First-principles data

A neutral vacant oxygen site (Va(O)) (next to 1 Cd, 1 Mg and 2 Sn) in Mg₃CdSn₂O₈ (magnesium cadmium tin oxide) [Imm2, No. 44] (28-atom supercell, elemental reference states) was studied in MACE-MPA-0 (machine-learned potential), where its formation energy equals 4.60 eV. Within DFT-HSE06, a neutral vacant germanium site (Va(Ge)) (next to 3 Ge, 3 Nb, 2 Si and 2 Ti) in TiSiNbGe₃ [C2, No. 5] (36-atom supercell, elemental reference states) (remark: doubtful: it includes the strain energy of another functional's geometry) is found to have a formation energy of 1.81 eV. A neutral Ti-on-Mo antisite (site 2 of 3) in Hf2TiMo3N6 [P1] (36-atom cell, from the pure elements) was studied in DFT-PBEsol, where its formation energy equals -1.95 eV. Within DFT-PBEsol, a neutral native sulfur interstitial (Sᵢ) in Cs₂Cd₂SPo₂ [C2/m, No. 12] (28-atom supercell, elemental reference states) is found to have a formation energy of 0.53 eV. A neutral vacant zinc site (Va(Zn)) (site 2 of 7) in HgZn₇SeTe₇ [Pm, No. 6] (32-atom supercell, elemental reference states) was studied in DFT-HSE06 (remark: doubtful: it includes the strain energy of another functional's geometry), where its formation energy equals 3.14 eV. A neutral native gold interstitial (Auᵢ) in Ca₂AuZn₄Si₃ (calcium gold zinc silicide) [P4̄m2, No. 115] (30-atom supercell, elemental reference states) was studied in DFT-PBEsol, where its formation energy equals 1.09 eV. A neutral sulfur antisite on the tellurium site (S(Te)) in MoWS₂Te₂ [P6̄m2, No. 187] (24-atom supercell, elemental reference states) was studied in PET-OMat-S (machine-learned potential) (remark: doubtful: it includes the strain energy of another functional's geometry), where its formation energy equals -1.31 eV. A neutral vacant calcium site (Va(Ca)) (next to 3 Ca, 1 La and 12 Pt) in Ca-La-Pt compound Ca₃LaPt₈ [P1, No. 1] (36-atom supercell, elemental reference states) was studied in r2SCAN+SOC (remark: doubtful: it includes the strain energy of another functional's geometry), where its formation energy equals 2.25 eV. A neutral vacant gold site (Va(Au)) (next to 5 In and 1 Sb) in Au₄In₃Sb (gold indium antimonide) [I4/mmm, No. 139] (32-atom supercell, elemental reference states) was studied in OFR2 (remark: doubtful: it includes the strain energy of another functional's geometry), where its formation energy equals 0.73 eV. A neutral P vacancy (site 2 of 3) in Ga7P3As3Sb [Cm] (42-atom cell, from the pure elements) was studied in DFT-PBEsol (remark: doubtful: it relaxed to a cell whose proportions differ from the given one's by over 8%), where its formation energy equals 3.13 eV. Within r2SCAN+rVV10, a neutral vacant boron site (Va(B)) in CeNi₄B (cerium nickel boride) [P6/mmm, No. 191] (36-atom supercell, elemental reference states) (remark: doubtful: it includes the strain energy of another functional's geometry) is found to have a formation energy of 1.17 eV. A neutral yttrium antisite on the scandium site (Y(Sc)) in Y-Sc compound YSc₄ [C2/m, No. 12] (supercell size: 30 atoms, chemical potential limit: Y-rich) was studied in DFT-HSE06 (remark: doubtful: it includes the strain energy of another functional's geometry), where its formation energy equals 0.24 eV.